Calculated properties

Calculations on SnTi$_{2}$PbO$_{6}$ (Amm2) (+3.6% biaxial (001) strain at constant perpendicular cell length) with DFT-PBEsol yield a calculated lowest direct band-gap energy E$_{dir}$ of 1.311 eV.

Calculations on Ca$_{4}$Po$_{3}$Te (Pm$\bar{3}$m) ((001) biaxial strain, ε = +2.4%) with DD-r²SCANH yield a calculated lowest direct band-gap energy E$_{dir}$ of 2.716 eV.

With DFT-PBEsol, we obtain for CaPdAl6 (P4/mmm) (-1.6% biaxial strain in the (001) plane) a cell volume per atom of 18.8 A^3/atom.

With HISS, we obtain for TiHf$_{2}$Li (P4/mmm) a density of states within about 0.2 eV of the Fermi energy of 0.488 states/eV per atom, an average electron speed at the Fermi level of 3.184 10⁵ m/s, a G$_{VRH}$ of 46.72 GPa, a Hill Young's modulus E$_{H}$ of 112.7 GPa, a C$_{11}$ of 165.0 GPa and a C$_{12}$ of 17.07 GPa.

With GLLB-SC, we obtain for TaN (I4$_{1}$md) a calculated lowest direct band-gap energy E$_{dir}$ of 1.315 eV.

Calculations on AgKF$_{6}$ (R$\bar{3}$m) (at 6 GPa) with DFT (LDA) yield a calculated band gap of 1.27 eV.

With DFT-r2SCAN, we obtain for KLa2NbO6 (C2/m) a calculated lowest direct band-gap energy E$_{dir}$ of 4.229 eV.

With DFT-PBEsol, we obtain for RuTa$_{3}$ (P4/mmm) a C$_{13}$ of 177.0 GPa, a C$_{33}$ of 352.4 GPa, a C$_{44}$ of 113.6 GPa, a VRH Poisson's ratio of 0.325, a v$_{L}$ (polycrystal) of 4.809 km/s and a polycrystalline shear wave velocity of 2.449 km/s.